{"compound": "amorphous InGaZnO4 with a low mass density of 5.53 g cm⁻³", "system": "O atom (bonded to 2 In, 1 Ga and 1 Zn; 2.98 Å from the defect) at an O vacancy holding two H (charge 0; as two H on metals; the missing O was bonded to 2 In and 2 Zn; nearest metals In at 2.0 Å, Zn at 2.2 Å, In at 2.3 Å, Zn at 2.5 Å and Zn at 3.5 Å)", "method": "r²SCAN", "remark": "not checked against measurements; a learned potential made the glass; with the core hole its sign may differ", "initial-state ΔBE(O 1s) vs. the O mean in the defect-free film [eV]": 0.62, "initial-state oxygen 1s core-electron binding energy minus that of the same atom without the defect [eV]": 0.22}